DFT results

Pb2SnS2Cl2 (#12) | r2SCAN+rVV10 shifted to the HSE06 gap | index of refraction at 589 nm for light polarized 20° from the c-axis: 2.62 | refractive index along the b axis at 589 nm: 2.75 | n (λ = 589 nm, E at 45° to a): 3.16
Y4CoPd3 intermetallic (#123) | r2SCAN | plasma energy: 4.45 eV | root-mean-square Fermi velocity: 5.27 ×10⁵ m/s | resistivity–mean free path product (ρλ): 14.2 ×10⁻¹⁶ Ω m² | minimum plasma energy ħω_p: 2.62 eV | maximum plasma frequency: 5.12 eV | resistivity–mean free path product along the best axis: 11.3 ×10⁻¹⁶ Ω m²
Ba2PdZn intermetallic (#160) | r2SCAN+rVV10 | magnitude of the Zn quadrupole coupling constant: 21.8 MHz | highest Zn NQR frequency: 6.55 MHz
Tl4Mg3SnF12 (thallium magnesium tin fluoride) (#229) | r2SCAN | nearest-neighbour bond length d(Mg–F): 1.91 Å | nearest-neighbour bond length d(Sn–F): 2.32 Å | nearest-neighbour bond length d(Tl–F): 2.99 Å
CaLaRh2As2 (calcium lanthanum rhodium arsenide) (#44) | r2SCAN (remark: metallic, and in good metals electrons carry most of the heat) | ratio of bulk to shear moduli (K/G): 3.26 | longitudinal speed of sound: 4.59 km/s | transverse acoustic velocity: 2.14 km/s | average elastic wave velocity vm: 2.41 km/s | T_Debye: 258 K | minimum phonon thermal conductivity: 0.64 W/(m·K)
Y2PdCu4Ga3 intermetallic (#115) | r2SCAN | Y 4d PDOS per atom integrated over occupied states: 2.0 | centre of gravity of the occupied Y 4d states with respect to the Fermi energy: -2.42 eV | Pd 4d PDOS per atom integrated over occupied states: 9.4 | centre of gravity of the occupied Pd 4d states with respect to the Fermi energy: -3.21 eV | Cu 3d PDOS per atom integrated over occupied states: 9.7 | centre of gravity of the occupied Cu 3d states with respect to the Fermi energy: -3.34 eV
Ca2InAlF8 (calcium indium aluminum fluoride) (#10) | r2SCAN | cell volume per atom: 15 Å³/atom
Cs2Pm2ZrS6 (C2/m) | HSE06 (remark: 4f levels left out) | theoretical energy band gap: 2.8 eV
GeI3Br4 (#38) | r2SCAN+rVV10 | unscreened Drude ħω_p: 2.53 eV | lowest of the three principal unscreened plasma energies: 0.04 eV | ħω of the lowest plasmon: 2.07 eV | interband threshold energy Eib: 2.71 eV | optical transparency window width ΔE above the plasmon: 0.64 eV | solar-weighted absorptance of an optically thick sample: 67 %
Li2MgCdAs2 (P-4m2) | r2SCAN + SOC | valence-band split-off energy: 0.27 eV | valence-band spin splitting Δv: 0.00 meV | spin splitting of the conduction band: 0.00 meV
xenotime-type lanthanum phosphate | r2SCAN | nearest-neighbour bond length d(P–O): 1.54 Å | nearest-neighbour bond length d(La–O): 2.48 Å
apatite-type Ba5Mn3O12F | r2SCAN+U | nearest-neighbour bond length d(Mn–O): 1.69 Å | nearest-neighbour bond length d(Ba–F): 2.58 Å | nearest-neighbour bond length d(Ba–O): 2.65 Å
GdZn3As3 (gadolinium zinc arsenide) (#194) | r2SCAN | cell volume per atom: 22 Å³/atom
Pt3AuAs8 (R-3) | r2SCAN | modulus of rigidity: 72.6 GPa | Young modulus: 185 GPa | lateral contraction ratio ν: 0.27 | density ρ: 10.3 g cm⁻³ | bulk modulus of elasticity: 137 GPa | universal anisotropy: 0.55
Ti5P2 (titanium phosphide) (#15) | r2SCAN | optical dielectric constant (real part, 633 nm): -0.78 | imaginary relative permittivity (2nk) at 633 nm: 24
NiCu7 intermetallic (#225) | r2SCAN | DOS at EF: 0.30 per eV per atom